[DFT (r2SCAN)] CaSrSbF2 (I4mm, No. 107): quadrupole coupling size (Ca) = 0.531 MHz, highest NQR line (Ca) = 0.114 MHz, field gradient Vzz (Sb) = -33.8 ×10²¹ V/m², field gradient's asymmetry (Sb) = 0.00, quadrupole coupling size (Sb) = 444 MHz, highest NQR line (Sb) = 133 MHz
[r2SCAN+rVV10] CuAu-ordered CuAlSe2 (P-4m2): quadrupole coupling size (Al) = 1.16 MHz, highest NQR line (Al) = 0.348 MHz, field gradient Vzz (Se) = -7.39 ×10²¹ V/m², field gradient's asymmetry (Se) = 0.03
[r2SCAN+rVV10] C28H16Cu2F8N2O10 (P-1, No. 2): quadrupole coupling size (Cu) = 50.9 MHz, highest NQR line (Cu) = 25.5 MHz
[DFT (r2SCAN)] intermetallic Mg7Ga2Al2 (C2/m, No. 12): quadrupole coupling size (Al) = 4.40 MHz, highest NQR line (Al) = 1.29 MHz
[DFT (r2SCAN)] ZnSbF5 (Cc, No. 9): quadrupole coupling size (Sb) = 346 MHz, highest NQR line (Sb) = 103 MHz
[DFT (r2SCAN)] intermetallic PdAu6Al2 (C2/m, No. 12): quadrupole coupling size (Al) = 2.28 MHz, highest NQR line (Al) = 0.627 MHz
[DFT (r2SCAN)] lithium lutetium sulfide (Li3LuS3) (R-3, No. 148): quadrupole coupling size (Lu) = 129 MHz, highest NQR line (Lu) = 27.7 MHz, field gradient Vzz (S) = 1.45 ×10²¹ V/m², field gradient's asymmetry (S) = 0.88, quadrupole coupling size (S) = 2.43 MHz, highest NQR line (S) = 1.36 MHz
[DFT (r2SCAN)] calcium iridium gallium arsenide (CaIr2GaAs) (P4/nmm, No. 129): quadrupole coupling size (Ga) = 13.0 MHz, highest NQR line (Ga) = 6.49 MHz, field gradient Vzz (As) = -7.28 ×10²¹ V/m², field gradient's asymmetry (As) = 0.00, quadrupole coupling size (As) = 54.7 MHz, highest NQR line (As) = 27.4 MHz